Computed values

single Ru adatom on Si(111), with one CH3 on each top Si atom, unreacted with the surface by HSE06+D3(BJ)//r2SCAN+rVV10 (remark: the same calculation in r2SCAN+rVV10 missed its lab check; may include a change of the surface itself; an atom lies within the surface) → binding energy against the free atom (positive if bound) 4.50 eV